Simulation summary

BSE on r2SCAN predicts that N-diniobium pentoxide has an oxygen K-edge XANES linear dichroic signal of 3.91 Mb and a BSE core-exciton binding energy of the first O K-edge peak of 0.6 eV.
BSE on r2SCAN gives Pa$_{2}$CeO$_{7}$ (R$\bar{3}$m) an oxygen K-edge XANES linear dichroic signal of 0.58 Mb and a BSE core-exciton binding energy of the first O K-edge peak of 0.8 eV.